First-principles data

We ran TASK on a Si vacancy near the interface of SiO2 on Si0.75Ge0.25(110) strained to Si (2.9 Å into the Si0.75Ge0.25 from interface 1, at a site bonded to 2 Ge + 2 Si) (remark: one site in one model; a metastable level in HSE06; the carrier is trapped on other atoms nearby; the same calculation in HSE06 missed its lab check) and found that its transition level above valence band of Si0.75Ge0.25 (-1/-2) is 0.47 eV.